Computed values

[SevenNet-0 (machine-learned potential)] Sc4N3 [I4/mmm]: formation energy = -1.67 eV/atom